- ordered Al₂Mg₀.₅Zn₀.₅O₄ (F-43m): GGA-PBE average electron effective mass 0.35 m_0
- InAlO3 (R32), +2.25% uniaxial strain along [1-100], other dimensions held: DFT-LDA average electron effective mass 0.26 m_0
- α-sodium azide, at 6 GPa: PBEsol+D3(BJ) (remark: doubtful) average electron effective mass 2.10 m_0
- Sc2AgCuCl8 (P-4), +3% biaxial strain in the (110) plane: GGA-PBE average electron effective mass 1.21 m_0
- Ge3Si3N8 (Cc), +2.4% biaxial strain in the (001) plane, other dimensions held: GGA-PBE average electron effective mass 0.34 m_0
- AlSc₂N₃ (P-3m1): GGA-PBE average electron effective mass 0.31 m_0
- beta-quartz germanium(IV) oxide (P6₂22): r2SCAN meta-GGA average electron effective mass 0.39 m_0
- ordered ScIn₀.₅Ga₀.₅O₃ (P-3m1): DFT-LDA average electron effective mass 0.30 m_0
- monoclinic WO3 (P21/c): GGA-PBEsol (remark: doubtful) average electron effective mass 0.44 m_0; vs experiment: electron mass 0.9 m_e (298 K, approximate value)
- NiAs-type magnesium telluride, +2% biaxial strain parallel to (10-10): GGA-PBEsol average electron effective mass 0.28 m_0
- Rb₂TeCl₃Br₃ (R3m), [11-20] axis strained uniaxially by +3%: GGA-PBEsol (remark: doubtful) average electron effective mass 0.47 m_0
- chromium antimonate (CrSbO₄) (Cmcm): r2SCAN meta-GGA (remark: not the ground state; doubtful) average electron effective mass 0.42 m_0
- hafnium oxysulfide (HfOS) (P2₁3): GGA-PBEsol average electron effective mass 0.89 m_0
- ordered Hf₀.₇₅Zr₀.₂₅S₂ (C2/m): PBE+D3(BJ) (remark: doubtful) average electron effective mass 0.55 m_0
- Sb₂SeTe₂, sheet: LDA (VWN) average electron effective mass 0.09 m_0
- w-boron nitride: r2SCAN meta-GGA average electron effective mass 0.41 m_0
- PbZn₃Se₂Te₂ (Pm): r2SCAN meta-GGA average electron effective mass 0.30 m_0
- Sr₂HfSnO₆ (I4/m), [110] axis strained uniaxially by -1%: r2SCAN meta-GGA average electron effective mass 0.40 m_0
- Cs2Ag2SiGeO6 (C2): r2SCAN meta-GGA average electron effective mass 0.43 m_0
- Zn₃SSeTe (P3m1), -1.5% biaxial strain parallel to (0001): GGA-PBE (remark: doubtful: the gap is so narrow that the bands may be inverted) average electron effective mass 0.09 m_0
- ZrSn3S8 (R-3m), +0.75% biaxial strain in the (0001) plane: GGA-PBEsol average electron effective mass 0.17 m_0
- ZrSi₄C₅ (P3m1): GGA-PBEsol average electron effective mass 0.68 m_0
- GeSi₂ (Imma), at 6 GPa: GGA-PBEsol (remark: doubtful: the gap is so narrow that the bands may be inverted) average electron effective mass 0.27 m_0
- LiLu4AlS8 (F-43m): GGA-PBEsol average electron effective mass 0.39 m_0